Relaxed structures from a DFT study of these cases:
- bulk wurtzite Al0.67Sc0.33N; ordered alloy with zigzag chains of the rarer cation, stress-free
- bulk bcc Mo; stress-free
- bulk bcc W; stress-free
- a shorted capacitor of wurtzite Al0.67Sc0.33N (0001) on Mo(110) and under W(110); 8 cation planes thick, ordered alloy with zigzag chains of the rarer cation, bcc Mo and bcc W strained to fit the film, abrupt single-domain model

They can include metastable forms, forms that only their symmetry keeps from distorting, and reference structures, such as a clean host or a free molecule. Many lattices were held, and may come from another functional. Learned potentials proposed many of the starting structures, and made any amorphous part.

A periodic stack of film and electrode (48 Al, 60 Mo, 72 N, 24 Sc and 60 W atoms), relaxed in r2SCAN+rVV10 with its third lattice vector free:
264
Lattice="5.6364 0 0 -2.8182 14.7152 0 0.1038 -4.0656 42.6781" pbc="T T T"
Al -0.039 6.544 -0.004
N 2.89 1.814 1.779
N 0.035 3.103 1.8
N 2.894 7.971 1.839
N 3.018 11.65 1.787
N 0.171 12.868 1.767
N 0.084 6.644 1.862
N 5.473 0.024 2.017
N -0.113 9.781 2.022
N 2.615 4.875 2.054
Sc 1.951 -0.039 2.245
Sc 1.996 9.817 2.276
Al 1.814 3.203 2.446
Sc -0.932 4.897 2.357
Al -0.949 8.107 2.425
Al -0.878 11.47 2.439
Al 1.919 13.034 2.421
Al 4.647 1.678 2.45
Al 1.846 6.562 2.477
N 4.58 1.776 4.311
N 1.751 3.083 4.311
N 1.788 6.669 4.344
N -1.022 8.011 4.305
N -0.992 11.579 4.302
N 1.82 12.918 4.29
N 2.039 -0.029 4.427
N -0.816 4.889 4.508
N 2.059 9.805 4.453
Sc -0.045 -0.005 4.796
Sc 2.728 4.873 4.839
Sc -0.031 9.787 4.798
Al 2.807 1.646 4.91
Al -0.016 3.208 4.931
Al 0.002 6.569 4.925
Al 2.84 8.122 4.909
Al 2.861 11.476 4.904
Al 0.038 13.027 4.903
N 2.89 1.751 6.788
N 0.072 3.107 6.803
N 0.082 6.669 6.801
N 2.907 8.019 6.789
N 2.923 11.583 6.781
N 0.103 12.925 6.781
N 5.499 -0.013 6.954
N 2.661 4.881 6.989
N -0.13 9.795 6.96
Sc 1.939 -0.028 7.332
Sc -0.885 4.892 7.322
Sc 1.955 9.803 7.311
Al 4.675 1.653 7.395
Al 1.854 3.197 7.404
Al 1.864 6.575 7.398
Al -0.949 8.122 7.395
Al -0.935 11.475 7.388
Al 1.88 13.024 7.393
N 4.602 1.752 9.273
N 1.784 3.097 9.28
N 1.793 6.673 9.279
N -1.024 8.019 9.272
N -1.016 11.573 9.269
N 1.801 12.921 9.276
N 2.019 -0.027 9.478
N -0.802 4.886 9.48
N 2.033 9.799 9.454
Sc -0.067 -0.017 9.83
Sc 2.74 4.884 9.805
Sc -0.052 9.794 9.802
Al 2.827 1.656 9.89
Al 0.004 3.195 9.883
Al 0.012 6.576 9.882
Al 2.836 8.121 9.884
Al 2.844 11.473 9.885
Al 0.022 13.01 9.892
N 2.904 1.754 11.763
N 0.081 3.09 11.759
N 0.088 6.677 11.758
N 2.912 8.023 11.761
N 2.922 11.568 11.765
N 0.101 12.906 11.771
N -0.142 -0.019 11.988
N 2.664 4.879 11.97
N -0.125 9.79 11.952
Sc 1.957 -0.028 12.307
Sc -0.863 4.885 12.265
Sc 1.953 9.797 12.322
Al 4.672 1.666 12.394
Al 1.854 3.184 12.376
Al 1.866 6.582 12.364
Al -0.947 8.119 12.377
Al -0.937 11.462 12.385
Al 1.878 13.002 12.387
N 1.79 6.685 14.234
N 4.578 1.772 14.275
N 1.767 3.067 14.251
N -1.027 8.019 14.255
N -1.006 11.55 14.263
N 1.809 12.893 14.26
N -0.777 4.879 14.412
N 2.038 -0.039 14.464
N 2.034 9.799 14.496
Sc 2.751 4.873 14.692
Sc -0.07 -0.018 14.754
Al 0.015 6.563 14.841
Sc -0.054 9.778 14.833
Al 2.807 1.653 14.909
Al 0.002 3.2 14.873
Al 2.834 8.099 14.882
Al 2.864 11.477 14.9
Al 0.034 12.995 14.877
N 0.094 6.654 16.709
N 0.125 12.872 16.746
N 2.857 1.763 16.815
N 0.067 3.09 16.775
N 2.668 4.859 16.784
N 2.914 7.973 16.761
N 2.981 11.596 16.795
N -0.204 -0.02 16.86
N -0.115 9.758 17.007
Sc 1.896 -0.073 17.33
Sc -0.9 4.896 17.259
Al 1.876 6.479 17.34
Sc 1.992 9.784 17.323
Al 4.651 1.63 17.371
Al 1.849 3.266 17.387
Al -0.936 8.082 17.397
Al -0.871 11.445 17.439
Al 1.894 13.029 17.38
W -0.101 9.707 19.804
W 4.698 -0.082 19.858
W 2.816 2.298 19.935
W 0.003 2.41 19.956
W 3.667 4.836 20.015
W 0.901 4.879 20.012
W -0.992 7.246 20.035
W 1.821 7.302 20.027
W -1.998 12.186 19.96
W 0.829 12.227 19.955
W 1.854 -0.127 20.113
W 2.737 9.717 20.108
W -0.071 -1.32 22.177
W 2.779 -1.325 22.199
W 0.883 1.147 22.182
W 3.735 1.137 22.174
W -0.989 3.585 22.175
W 1.84 3.583 22.187
W -0.046 6.035 22.217
W 2.771 6.041 22.22
W -1.92 8.503 22.218
W 0.864 8.503 22.208
W -0.991 10.95 22.174
W 1.787 10.946 22.181
W 1.828 -0.091 24.438
W 4.648 -0.091 24.434
W -0.046 2.361 24.437
W 2.772 2.359 24.43
W 0.891 4.811 24.441
W 3.709 4.811 24.445
W 1.823 7.27 24.45
W -0.058 9.721 24.448
W 2.763 9.723 24.444
W -1.933 12.171 24.428
W 0.888 12.171 24.447
W -0.995 7.265 24.458
W -0.053 -1.316 26.684
W 2.764 -1.314 26.681
W 0.888 1.134 26.679
W 3.705 1.135 26.681
W -0.991 3.586 26.679
W 1.824 3.587 26.683
W -0.055 6.042 26.689
W 2.765 6.04 26.689
W -1.937 8.498 26.69
W 0.887 8.496 26.686
W -0.995 10.949 26.685
W 1.822 10.952 26.685
W 0.881 -2.537 28.928
W 3.701 -2.538 28.929
W 1.822 -0.088 28.928
W 4.64 -0.087 28.926
W -0.058 2.364 28.928
W 2.76 2.363 28.923
W 0.883 4.816 28.921
W 3.699 4.818 28.925
W -0.994 7.272 28.925
W 1.82 7.272 28.929
W -0.059 9.728 28.926
W 2.761 9.724 28.928
Mo 2.758 6.045 31.149
Mo -0.05 -1.308 31.167
Mo 2.76 -1.308 31.167
Mo 0.881 1.141 31.157
Mo 3.702 1.14 31.165
Mo -0.996 3.591 31.153
Mo 1.823 3.594 31.158
Mo -0.066 6.047 31.156
Mo -1.938 8.506 31.158
Mo 0.885 8.5 31.159
Mo -0.992 10.953 31.165
Mo 1.818 10.956 31.165
Mo 0.879 -2.531 33.402
Mo 3.715 -2.534 33.393
Mo 1.835 -0.089 33.402
Mo 4.65 -0.081 33.394
Mo -0.046 2.364 33.386
Mo 2.762 2.363 33.381
Mo 0.88 4.816 33.375
Mo 3.69 4.818 33.392
Mo -1.004 7.272 33.371
Mo 1.806 7.28 33.374
Mo -0.067 9.736 33.397
Mo 2.76 9.729 33.389
Mo -0.035 -1.307 35.636
Mo 2.774 -1.302 35.623
Mo 0.9 1.149 35.63
Mo 3.734 1.153 35.616
Mo -1.002 3.594 35.591
Mo 1.809 3.59 35.6
Mo -0.071 6.05 35.582
Mo 2.739 6.047 35.591
Mo -1.976 8.509 35.589
Mo 0.866 8.499 35.607
Mo -0.983 10.965 35.603
Mo 1.817 10.961 35.623
Mo 2.831 2.375 37.829
Mo 0.841 4.824 37.8
Mo 3.655 4.835 37.763
Mo -1.085 7.3 37.766
Mo -0.115 9.708 37.831
Mo 2.729 9.73 37.817
Mo 0.925 -2.53 37.881
Mo 3.72 -2.53 37.858
Mo 1.894 -0.053 37.884
Mo 4.712 -0.092 37.877
Mo 0.001 2.389 37.861
Mo 1.743 7.27 37.869
Mo 4.556 -3.656 39.934
Mo -0.45 6.266 39.886
Mo 3.984 1.106 40.001
Mo 1.954 3.54 39.962
Mo 0.832 8.498 40.015
Mo 0.165 -1.399 40.052
Mo 2.829 -1.264 40.104
Mo 0.901 1.217 40.087
Mo -0.99 3.786 40.097
Mo -2.184 8.494 40.144
Mo -1.018 10.775 40.074
Mo 2.383 5.844 40.174
N -0.808 7.57 41.733
N 4.512 -2.202 41.753
N 1.648 -1.053 41.91
N 1.998 8.863 41.906
N 1.81 2.584 41.951
N -0.912 3.929 42.152
N -0.813 0.866 42.274
N 2.233 5.761 42.385
N -0.728 10.613 42.401
Sc 5.661 -3.994 42.519
Sc 0.126 5.7 42.509
Al 2.807 -2.418 42.605
Al -0.069 -0.811 42.64
Sc 2.732 0.783 42.558
Al 2.936 4.022 42.634
Al 3.033 7.424 42.622
Al 0.177 8.992 42.593

A periodic stack of film and electrode (48 Al, 60 Mo, 72 N, 24 Sc and 60 W atoms), relaxed in r2SCAN+rVV10 with its third lattice vector free:
264
Lattice="5.6364 0 0 -2.8182 14.7152 0 0.4938 3.2758 42.6583" pbc="T T T"
N 3.002 1.857 1.721
N 0.168 3.047 1.755
N 0.134 6.694 1.846
N 2.892 8.032 1.778
N 2.836 11.498 1.8
N -0.005 12.902 1.787
N -0.156 9.815 2.018
N 2.651 14.661 1.954
N 2.684 4.917 2.059
Sc -0.881 14.749 2.221
Sc -0.837 4.878 2.26
Al 4.733 1.647 2.395
Al 1.916 3.22 2.415
Al -0.951 8.123 2.4
Sc 1.899 9.759 2.432
Al -1.013 11.467 2.432
Al 1.806 12.993 2.369
Al 1.886 6.588 2.456
N 4.624 1.753 4.265
N 1.807 3.086 4.276
N 1.798 6.682 4.319
N -1.046 8.01 4.286
N -1.073 11.572 4.301
N 1.757 12.894 4.254
N -0.769 4.874 4.449
N -0.793 14.704 4.406
N 1.993 9.78 4.548
Sc 2.775 4.88 4.77
Sc -0.109 9.794 4.846
Sc 2.757 14.673 4.765
Al 2.842 1.646 4.884
Al 0.028 3.195 4.888
Al 0.009 6.561 4.888
Al 2.829 8.103 4.941
Al 2.794 11.478 4.916
Al -0.015 13.024 4.869
N 2.91 1.751 6.76
N 0.093 3.09 6.765
N 0.078 6.661 6.77
N 2.901 8.003 6.805
N 2.884 11.576 6.786
N 0.068 12.919 6.754
N 2.676 4.875 6.94
N 2.668 14.687 6.928
N -0.169 9.79 6.99
Sc 4.759 4.871 7.289
Sc 1.93 9.787 7.3
Sc -0.888 14.699 7.295
Al 4.686 1.648 7.372
Al 1.871 3.198 7.373
Al 1.859 6.546 7.377
Al -0.959 8.094 7.4
Al -0.971 11.483 7.387
Al 1.845 13.024 7.376
N 4.609 1.75 9.254
N 1.792 3.096 9.255
N 1.78 6.645 9.254
N -1.034 7.992 9.272
N -1.043 11.58 9.263
N 1.772 12.919 9.251
N 4.836 4.868 9.443
N -0.804 14.698 9.438
N 2.009 9.783 9.464
Sc 2.751 4.875 9.793
Sc -0.09 9.787 9.777
Sc 2.75 14.689 9.794
Al 2.831 1.654 9.87
Al 0.014 3.193 9.87
Al 0.006 6.545 9.87
Al 2.817 8.088 9.862
Al 2.812 11.479 9.861
Al -0.001 13.023 9.869
N 0.079 6.645 11.744
N 2.89 7.983 11.735
N 2.89 11.584 11.735
N 0.079 12.927 11.743
N 2.911 1.752 11.751
N 0.092 3.094 11.751
N -0.17 9.782 11.94
N 2.68 14.69 11.94
N 2.671 4.878 11.951
Sc 1.943 9.782 12.22
Sc 4.76 4.871 12.292
Al -0.973 8.08 12.343
Al -0.969 11.484 12.337
Sc -0.878 14.698 12.306
Al 4.69 1.65 12.365
Al 1.87 3.195 12.365
Al 1.849 6.555 12.368
Al 1.854 13.02 12.361
N 4.626 1.744 14.239
N 1.803 3.097 14.241
N 1.756 6.665 14.25
N -1.058 7.971 14.216
N -1.048 11.594 14.206
N 1.771 12.923 14.236
N 2.03 9.781 14.356
N 4.839 4.87 14.454
N -0.795 14.709 14.481
Sc -0.077 9.779 14.642
Sc 2.739 4.892 14.768
Al 2.811 8.11 14.831
Al 2.813 11.46 14.806
Sc 2.749 14.681 14.808
Al 2.858 1.675 14.867
Al 0.025 3.189 14.855
Al -0.017 6.564 14.877
Al -0.003 13.002 14.859
N 0.125 3.074 16.72
N 2.875 8.014 16.724
N -0.169 9.779 16.723
N 2.881 11.557 16.675
N 0.071 12.883 16.743
N 2.985 1.797 16.751
N 0.036 6.691 16.78
N 2.614 4.906 16.902
N 2.697 14.667 16.979
Sc 1.892 9.799 17.241
Sc 4.734 4.853 17.309
Al 1.826 6.578 17.346
Al -0.983 8.193 17.339
Al -0.974 11.384 17.291
Sc -0.829 14.707 17.266
Al 4.764 1.643 17.406
Al 1.896 3.214 17.353
Al 1.861 12.992 17.365
Mo 2.01 4.9 19.718
Mo 2.803 14.685 19.69
Mo 0.919 2.492 19.892
Mo 3.741 2.468 19.92
Mo 0.102 7.286 19.852
Mo 2.939 7.439 19.865
Mo 3.866 9.879 19.93
Mo -0.861 12.296 19.947
Mo 0.968 9.822 19.985
Mo 1.955 12.213 19.993
Mo 0.033 14.71 20.041
Mo 4.78 4.879 20.073
Mo 0.08 3.684 22.086
Mo 2.843 3.676 22.075
Mo 1.039 6.143 22.06
Mo 3.796 6.148 22.068
Mo -0.868 8.578 22.094
Mo 1.947 8.592 22.069
Mo 2.9 11.034 22.123
Mo 0.06 11.052 22.13
Mo -1.842 13.506 22.104
Mo 1.025 13.513 22.111
Mo -0.936 15.933 22.069
Mo 1.94 15.954 22.075
Mo 0.996 2.465 24.326
Mo 3.812 2.466 24.305
Mo 1.94 4.919 24.315
Mo 4.753 4.917 24.313
Mo 0.067 7.367 24.309
Mo 2.882 7.367 24.32
Mo 1.006 9.817 24.33
Mo 3.82 9.819 24.329
Mo -0.876 12.28 24.336
Mo 1.939 12.276 24.343
Mo 0.058 14.735 24.323
Mo 2.876 14.731 24.331
Mo 0.059 3.699 26.538
Mo 2.879 3.703 26.545
Mo 0.998 6.151 26.541
Mo 3.824 6.151 26.54
Mo -0.88 8.603 26.548
Mo 1.943 8.599 26.546
Mo -0.876 15.967 26.544
Mo 1.938 15.962 26.547
Mo 0.065 11.051 26.557
Mo 2.88 11.058 26.554
Mo -1.815 13.508 26.551
Mo 1 13.51 26.553
Mo 1.004 2.476 28.772
Mo 3.822 2.477 28.769
Mo 1.942 4.928 28.77
Mo 4.761 4.929 28.773
Mo 0.064 7.378 28.775
Mo 2.882 7.38 28.777
Mo 1.002 9.833 28.777
Mo 3.824 9.829 28.779
Mo -0.874 12.286 28.777
Mo 1.945 12.283 28.78
Mo 0.065 14.737 28.777
Mo 2.882 14.741 28.775
W 2.881 3.704 31.009
W 5.696 3.705 31.008
W 1.004 6.156 31.014
W 3.821 6.157 31.013
W 1.943 8.608 31.017
W 4.763 8.607 31.018
W 0.065 11.06 31.017
W 2.885 11.06 31.014
W 1.006 13.513 31.012
W 3.824 13.512 31.011
W -0.872 15.967 31.01
W 1.945 15.966 31.009
W 0.064 14.735 33.247
W -1.817 17.191 33.247
W 1.933 4.931 33.254
W 4.757 4.93 33.251
W 0.06 7.384 33.268
W 2.878 7.377 33.263
W 1.008 9.83 33.263
W 3.818 9.829 33.265
W -0.872 12.278 33.258
W 1.947 12.285 33.253
W 2.887 14.737 33.252
W 1 17.192 33.258
W 2.875 3.7 35.487
W 5.696 3.702 35.49
W 0.996 6.15 35.515
W 3.805 6.159 35.499
W 1.937 8.601 35.525
W 4.764 8.605 35.502
W 2.891 11.046 35.502
W 0.071 11.057 35.498
W 1.014 13.51 35.482
W 3.829 13.508 35.499
W -0.875 15.963 35.485
W 1.943 15.965 35.483
W 4.706 4.933 37.714
W -0.856 12.286 37.749
W 1.952 12.277 37.723
W 0.097 14.741 37.719
W 2.922 14.734 37.73
W -1.829 17.178 37.713
W 0.983 17.19 37.702
W 1.916 4.924 37.772
W 0.04 7.366 37.776
W 2.87 7.377 37.772
W 0.991 9.817 37.759
W 3.839 9.829 37.764
W 5.532 3.814 39.824
W 1.915 8.669 39.94
W 2.861 11.022 39.856
W 1.2 13.464 39.851
W -0.81 15.87 39.897
W 1.01 6.123 39.97
W 4.843 8.526 40.008
W 3.858 13.51 40.009
W 1.98 16.051 40.031
W 2.731 3.543 40.061
W 3.691 6.104 40.068
W -0.067 11.092 40.083
N 5.171 5.173 41.631
N 2.3 6.415 41.819
N 2.3 9.959 41.834
N 2.499 13.044 41.919
N -0.746 14.918 41.866
N -0.46 11.294 42.124
N 2.147 16.105 42.075
N 2.56 3.345 42.288
N -0.315 8.208 42.42
Sc 3.262 17.895 42.393
Al 3.367 4.985 42.538
Sc 3.277 8.203 42.53
Sc 0.383 13.144 42.491
Al 0.532 6.556 42.573
Al 0.553 9.839 42.628
Al 3.346 11.4 42.566
Al 3.19 14.699 42.592
Al 0.389 16.314 42.559
